crystal & space group & case & method & remark & result \\
\hline
WTeSe & Pm & freestanding sheet, 2-layer & PBE+D3(BJ) & doubtful & density of states within about 0.2 eV of the Fermi level 0.141 states/eV per atom \\
WC-type VN & P-6m2 & (11-20) surface, 6.9 Å film & DFT (PBEsol) & - & density of states within about 0.2 eV of the Fermi level 0.701 states/eV per atom \\
Ca2Ti2MnO8 & C2/m & - & PBE+U & doubtful: it includes the strain energy of another functional's geometry & energy of mixing from Ca2Mn3O8 and Ca2Ti3O8 in the C2/m structure -0.206 meV/atom \\
HfIrSi$_2$ & Pmn2$_1$ & - & DFT (PBEsol) & - & density of states within about 0.2 eV of the Fermi level 0.404 states/eV per atom \\
CsRbNi$_2$Cl$_6$ & P$\bar{6}$m2 & point defect Va$_{Cl}^{0}$ (site 1 of 2), supercell of 30 atoms & DFT (PBE) & - & net spin moment of the cell 11 μB; largest spin moment on one atom 1.482 μB \\
Ga$_2$Al$_3$As$_5$ & Cm & point defect Si$_{Ga}$ (site 2 of 2), on 1 of 6 sublattice sites & PET-OMAD-S (machine-learned potential) & - & substitution energy 0.8 eV \\
NbWMo (1 0 0) surface & Fmm2 & 6.4 Å slab & DFT (PBE) & - & density of states within about 0.2 eV of the Fermi level 1.434 states/eV per atom \\
Ta$_2$AsP & Imm2 & - & DFT (PBE) & - & density of states within about 0.2 eV of the Fermi level 0.139 states/eV per atom; shear modulus (Hill average) 105.7 GPa; Young's modulus (Hill average) 267.4 GPa \\